Calculations on In5GaSe6 (Cm, monoclinic) with r²SCAN+rVV10 (remark: doubtful: it includes the strain energy of another functional's geometry) yield a heat of formation of -0.65 eV per atom.
Calculations on La5Sn4 (C2/m) with r²SCAN yield a heat of formation of -0.87 eV per atom.
With MACE-MPA-0 (machine-learned potential), we obtain for CoTi3Cu4 (P4mm, tetragonal) a heat of formation of -0.08 eV per atom.
Calculations on H5NCl2 (Imm2, orthorhombic) with r²SCAN+D3(BJ) yield a heat of formation of -0.68 eV per atom.
Calculations on Sc2O (P63mc, hexagonal) with SCAN (remark: doubtful: it includes the strain energy of another functional's geometry) yield a heat of formation of -2.12 eV per atom.
Calculations on Cu2Ag6In (Immm, orthorhombic) with HSE yield a heat of formation of 0.02 eV per atom.
Calculations on La2Pd4In3Si (P-4m2, tetragonal) with r²SCAN yield a heat of formation of -0.74 eV per atom.
Calculations on Co2AuCuN (P4/mmm, tetragonal) with GGA-PBEsol (remark: not the ground state; doubtful) yield a heat of formation of 0.02 eV per atom.